formula	space group	system	method	remark	result
Ca single atom + V_Se(top) in free-standing 1T-PtSe2 monolayer	-	where it lands from above	r2SCAN+rVV10	this method missed its lab check	height above the sheet's mid-plane 1.81 Å
amorphous oxide with a metal composition of In:Ga:Zn = 1:2:1	-	Ga atom (bonded to 5 O at 1.84 to 1.94 Å), defect-free, quenched sample 6	LAK on r2SCAN geometries	such values missed their lab check; a learned potential made the glass	quadrupole coupling C_Q of ⁷¹Ga 8.1 MHz
hydroxylated hexagonal-phase La2O3 (0001) (OH coverage = 10.0 nm⁻²)	-	reaction O-Zr(NEtMe)3* + H2O → O-Zr(NEtMe)2(OH)* + HNEtMe (co-reactant's ligand exchange; following O-H* + Zr(NEtMe)4 → O-Zr(NEtMe)3* + HNEtMe; the grafted Zr is bonded to one O and one OH of the surface), 1.20 nm² cell	r2SCAN+rVV10	not checked against measurements	adsorption energy before reaction (negative if bound) -0.86 eV; reaction energy (from the separated reactants to the separated products) -0.27 eV; reaction energy (from the separated reactants to the adsorbed products, before desorption) -1.47 eV; desorption energy of the gaseous product 1.21 eV
amorphous oxide with a metal composition of In:Ga:Zn = 1:4:1	-	O atom (bonded to 3 Ga at 1.83 to 1.93 Å), defect-free, quenched sample 7	LAK on r2SCAN geometries	such values missed their lab check; a learned potential made the glass	quadrupole coupling C_Q of ¹⁷O 5.70 MHz
α-quartz SiO2(0001) surface at a geminal hydroxyl coverage of 9.7 nm⁻²	-	F atom (bonded to Si; one of 2 alike) of intact adsorbed SiF2, coverage 0.70 per nm²	PBEsol ΔSCF on r2SCAN+rVV10 geometries	not checked against measurements	core-level F 1s binding-energy shift (relative to F bonded to Si in gaseous SiF2) -1.98 eV
m-HfO2	-	Sn replacing Hf next to C replacing O (SnHf–CO), charge +1, spin 1/2, on the O site with 3 Hf at a mean 2.08 Å, about C1 symmetry, nucleus: O with 2 Hf at 1.99 to 2.10 Å and 1 Sn at 2.06 Å, 2.8 Å from the atom with the most spin	DD-PBE0 on HSE06 geometries	this charge is never the stable one	isotropic ¹⁷O hyperfine coupling a -7.13 MHz; axial ¹⁷O hyperfine coupling b (A∥ = a + 2b) -3.39 MHz; quadrupole coupling eQVzz/h of ¹⁷O -1.69 MHz; net spin on the atom (in its Voronoi cell) 0.019 electrons
gas-phase ion-pair formation e⁻ + ScCl2(OSiMe3) → ScCl(OSiMe3)⁺ (rearranged) + Cl⁻ + e⁻	-	-	ωB97M-V//ωB97X-D3(BJ)	not checked against measurements	thermochemical threshold energy at 0 K 7.74 eV
pristine bixbyite Sc2O3(111) surface	-	reaction Sc* + TaCl5(g) → [1 Ta in Sc's place, with 2 Cl adsorbed]* + ScCl3(g) at a top Sc atom (originally bonded to 5 O), 1.67 nm² cell	RPBE//r2SCAN+rVV10	not checked against measurements	reaction energy of the conversion -2.71 eV
HF2⁻-mediated Ge–O bond scission in the GeO2 model cluster Ge(OH)3-OGe(OH)3 in water	-	3 further explicit waters, etchant at 1 mol/L, associative path	B3LYP-D4/C-PCM	this method missed its lab check	Gibbs energy rise at 25 °C (between the two points that set ωB97M-V's barrier) 15.7 kJ/mol
P-4m2 phase of InAlP2 with carbon substituted for 3.12% of its indium atoms (3.4×10²⁰ dopants per cm³)	-	ordered alloy, periodic array of neutral dopants, at the undoped r2SCAN lattice, site symmetry m, no spin-orbit coupling	r2SCAN meta-GGA	not checked against measurements; another form is close in energy, and other methods may prefer it	calculated mean energy of the majority-spin C p level in the gap (above the valence band edge) 0.32 eV; calculated bottom of the majority-spin C p level in the gap (above the valence band edge) 0.25 eV; calculated top of the majority-spin C p level in the gap (above the valence band edge) 0.35 eV; filling of the majority-spin C p level in the gap 100 %; share on C of the majority-spin C p level in the gap 30 %
amorphous TiO2	-	reaction Ti-O + CH3OH → Ti-OCH3 + H-O of one molecule with one Ti-O bond, at one 1.95 Å bond picked as typical, with the attacked Ti bonded to 6 O, and the leaving O to 3 Ti at angles of 107° and 135° to the bond, at the transition state	r2SCAN+rVV10	a learned potential made the glass; other bonds change too; the attacked bond doesn't fully break; a higher saddle may lie on the way	distance from the attacked Ti to the leaving O 2.29 Å; distance from the attacked Ti to the molecule's O 2.11 Å; distance from the molecule's O to the transferred H 1.13 Å; distance from the leaving O to the transferred H 1.24 Å
amorphous ternary oxide containing gallium and zinc in a mole ratio of 2 to 1	-	Ga atom (bonded to 4 O at 1.81 to 1.87 Å) (the highest in coupling of 4 such), defect-free, quenched sample 6	r2SCAN with semicore states	such values missed their lab check; a learned potential made the glass	quadrupole coupling C_Q of ⁷¹Ga -14.6 MHz
the gas-phase ligand exchange Nb(N(CH3)2)5 + Al(CH3)3 → Nb(N(CH3)2)4(CH3) + Al(N(CH3)2)(CH3)2	-	-	r2SCAN-D4//ωB97X-D3(BJ)	not checked against measurements; the saddle lies below the separated products	activation enthalpy at 298 K (from separated reactants, singlet path) -16.2 kJ/mol
bare Co(0001)	-	Cl atom (bonded to Mo, and to 3 Co of the surface) of intact adsorbed MoOCl4, coverage 1.19 per nm²	PBEsol ΔSCF on r2SCAN+rVV10 geometries	its lab check passed, but had no case like this; at best metastable, as a reacted form is lower	core-level Cl 2p3/2 binding energy (from the Fermi level, calibrated to one measured line) 198.88 eV
GaF3(01-12) with a single extra GaF3 formula unit	-	reaction Ga(C2H5)* + F* + C2H6(g) → Ga(C2H5)2* + HF(g) at the added Ga atom (originally bonded to 6 F), 2.01 nm² cell	HSE06-D3(BJ)//r2SCAN+rVV10	not checked against measurements	reaction energy of the ligand's uptake 1.01 eV
bare (100) face of TiN	-	Si atom (in C3H9Si; bonded to 3 C, and to N of the surface) of the adsorbed product of the step SiMe3(NHSiMe3) → SiMe3* + NHSiMe3*, coverage 0.86 per nm²	r2SCAN ΔSCF on r2SCAN+rVV10 geometries	not checked against measurements; the program warned about the relaxation's electronic state; the product may have lower forms; the hole is probably overscreened in this small cell	core-level Si 2p3/2 binding-energy shift (relative to Si bonded to N and 3 C in gaseous SiMe3(NHSiMe3), after adding the adsorbate-free surface's work function) -1.47 eV; final-state (screening) part of the Si 2p3/2 shift (relative to Si bonded to N and 3 C in gaseous SiMe3(NHSiMe3), after adding the adsorbate-free surface's work function) -2.08 eV
diamond cubic Si	Fd-3m	N interstitial next to Bi at a substitutional site (N(i)–Bi(Si)), net spin 1 μB at charge +1 and 0 μB at charge 0	HISS	this method missed its lab check	transition level above valence band (+1/0) 0.54 eV; transition level below conduction band (+1/0) 0.89 eV
bare (10-10) face of GaN	-	C atom (bonded to 3 H and C; one of 2 alike) of intact adsorbed AlMe2(OiPr), coverage 1.01 per nm²	r2SCAN on r2SCAN+rVV10 geometries	at best metastable, as a reacted form is lower	Bader charge of C (ground state) -0.02 e; Bader charge of C (with the core hole, counting its charge) -1.12 e; adsorbate's gain of Bader electrons with the core hole (which overstates the charge transfer) 0.11
interstitial Ti in amorphous Al3O3N	-	charge +3, Fermi level at mid-gap, mean over cells' lowest sites	r2SCAN meta-GGA	not checked against measurements; a learned potential made the glass; the glass settled further in some cells	solution energy (against bulk Ti) -0.03 eV; solution energy (against a free Ti atom) -4.68 eV
Ga2O3 in the amorphous phase	-	O atom (bonded to 3 Ga; 3.93 Å from the defect) at an O vacancy (charge +2; the missing O was bonded to 3 Ga; nearest metals Ga at 2.2 Å, Ga at 2.5 Å, Ga at 2.5 Å, Ga at 3.0 Å and Ga at 3.6 Å)	r2SCAN meta-GGA	such values missed their lab check; a learned potential made the glass	quadrupole coupling C_Q of ¹⁷O 5.48 MHz; field-gradient asymmetry η 0.68
zinc blende AsB	-	Fe replacing B (FeB), in its lowest form at each charge	r2SCAN meta-GGA	not checked against measurements	relaxation volume (charge -1, Fermi level at the valence band top) 14.2 Å³; relaxation volume (charge -1, Fermi level at the conduction band bottom) 15.3 Å³; slope of the formation energy with tensile biaxial strain in the (001) plane (charge -1, Fermi level at the valence band top, minimum over orientations) -204 meV/%; slope of the formation energy with tensile biaxial strain in the (001) plane (charge -1, Fermi level at the valence band top, maximum over orientations) -166 meV/%; slope of the formation energy with tensile strain under uniaxial stress along [110] (charge -1, Fermi level at the valence band top, minimum over orientations) -100 meV/%; slope of the formation energy with tensile strain under uniaxial stress along [110] (charge -1, Fermi level at the valence band top, maximum over orientations) -81 meV/%
CW2	P-31m	Cl interstitial (Cl(i)), most stable site, Cl next to 8 C and 6 W, Cl taken from Cl2 gas	r2SCAN meta-GGA	not checked against measurements	solution energy (without zero-point energy) 5.28 eV; solution energy (with zero-point energy) 5.31 eV
H_O-doped TiO2 anatase (I41/amd) at 1.56% O-site occupancy (9.1×10^20 cm^-3)	-	periodic array of neutral dopants, at the undoped r2SCAN lattice, no spin-orbit coupling	LAK on r2SCAN geometries	the same calculation in HSE06 missed its lab check	Fermi level above the valence band edge 3.121 eV; optical effective mass of the electrons 0.973 m_e; unscreened plasma energy 1.14 eV
the gas-phase ligand exchange Ni(CH2CHCH2)Cp + SiF4 → NiCpF + SiF3CH2CHCH2	-	-	PW6B95-D3(BJ)//ωB97X-D3(BJ)	not checked against measurements; spin-contaminated	transition-state enthalpy at 298 K (relative to the separated reactants, singlet path, step 1 of 2) 112.8 kJ/mol